Within hybrid DFT (HSE06), Bi2AlGaO6 [Cm] (remark: doubtful: the cell and its end members may not have kept one structure) is found to have a BiGaO3–BiAlO3 mixing energy (Cm endmembers as reference) of 3.510 meV atom⁻¹.